Simulation summary

With PBE0, we obtain for CoC2N2S2 [C2/m] (at 2 GPa) (remark: doubtful: the run may have ended in a false, metastable or unconverged electronic or spin state) a magnetic moment per atom of 0.1 μ_B/atom. Calculations on AlWO4 [Cmmm] with HSE06 yield a theoretical band gap of 0.0 eV.